DFT results

BaCa$_{8}$AsP$_{5}$ (P1, no. 1) was studied in WC (remark: doubtful: it includes the strain energy of another functional's geometry), where its ΔH$_{mix}$ relative to BaCa$_{8}$As$_{6}$ (R$\bar{3}$) and BaCa$_{8}$P$_{6}$ (R$\bar{3}$) equals 1.020 meV/atom.